Within DFT-r2SCAN, Zn₃Mg₂ (Cmce) is found to have a Bader partial charge averaged over Mg sites of 1.51 e and a Bader partial charge averaged over Zn sites of -1.01 e. ZnK₂Si₂O₆ (C222₁) was studied in DFT-r2SCAN, where its Bader partial charge averaged over K sites equals 0.87 e, its Bader partial charge averaged over Zn sites equals 1.33 e, its Bader partial charge averaged over Si sites equals 3.31 e and its Bader partial charge averaged over O sites equals -1.62 e.